Calculations on MoFe2Li2O5 (P21) with r2SCAN+U yield a maximum local moment m_max of 3.90 μB, a saturation magnetisation μ_0M_s of 0.00 T and an E(lowest non-FM order) − E(FM) of -141 meV per magnetic atom. Calculations on Ca4LaC2 (I4/mmm) with r²SCAN yield a maximum local moment m_max of 0.05 μB, a saturation magnetisation μ_0M_s of 0.05 T, a Fermi-level spin polarization magnitude of 23 % and an E(lowest non-FM order) − E(FM) of 32.4 meV per magnetic atom. Calculations on UPtRa2O6 (I4/m) with HSE06 yield a calculated E_g^dir of 2.29 eV. With r²SCAN, we obtain for AgSr2Si2O7 (P-421m) a formation energy per atom of -2.6 eV per atom. Calculations on SbTeCl (P3m1) with HSE06 yield a calculated E_g^dir of 1.55 eV. Calculations on Be2CaP2 (P-3m1) with PBE yield a formation energy per atom of -0.8 eV per atom. With r2SCAN+rVV10, we obtain for Ac3Fr2SbPo4 (R-3m) a volume of 47 Å^3/atom. Calculations on BiNaO2 (C2/c) with PBE yield a theoretical density of 6.78 g/cc, a ΔE vs. competing phases of -17 meV per atom and a cohesive energy E_c of 3.82 eV per atom. With r²SCAN, we obtain for Mn2CoNiSe4 (P1) a formation energy per atom of -0.6 eV per atom. With r2SCAN+rVV10, we obtain for Cr2S3 (Pnma) a formation energy per atom of -1.0 eV per atom. In the lab, Cr2S3 (phase not stated) shows a formation enthalpy of -432.3 kJ/mol (298.15 K). With r²SCAN, we obtain for Gd3Al11 (Immm) a maximum local moment m_max of 7.16 μB, a saturation magnetisation μ_0M_s of 0.00 T, a Fermi-level spin polarization magnitude of 0.0 % and an E(lowest non-FM order) − E(FM) of -5 meV per magnetic atom. Calculations on TcO(SO4) (C2/c) with HSE06 yield a magnetic moment of 0.0 μB/atom. With r2SCAN+rVV10, we obtain for ilmenite-type AgSbO3 a formation energy per atom of -1.2 eV per atom. Calculations on TaCrMn2O6 (R3) with r2SCAN+U yield a formation energy per atom of -2.6 eV per atom. With r²SCAN, we obtain for Be2MgN2 (P-3m1) a theoretical density of 3.09 g/cc, a ΔE vs. competing phases of -93 meV per atom and a cohesive energy E_c of 4.99 eV per atom. Calculations on Sc2Zr3Si3 (P63/mcm) with PBE yield a formation energy per atom of -0.8 eV per atom. With PBE, we obtain for SiSe2O6 (P21/c) a theoretical density of 3.81 g/cc, a ΔE vs. competing phases of 38 meV per atom and a cohesive energy E_c of 4.52 eV per atom. Calculations on Al3CuPt4 (Im-3m) with r²SCAN yield a formation energy per atom of -0.8 eV per atom. Calculations on BiRh2Te (P-6m2) with r²SCAN yield a magnetic moment of 0.0 μB/atom. Calculations on La6CoSi3 (Immm) with r²SCAN yield a magnetic moment of 0.0 μB/atom. With r2SCAN+rVV10, we obtain for TeI6 (P21/m) a magnetic moment of 0.0 μB/atom. With DD-r2SCANH with spin-orbit coupling, we obtain for Sr2TeS (R-3m) an E_g^dir − E_g (DD-r2SCANH) of 0.85 eV. Calculations on CoSiSe (P21/c) with r²SCAN yield a formation energy per atom of -0.3 eV per atom. Calculations on SnPdMgLi (F-43m) with PBE yield a K_0 of 74 GPa.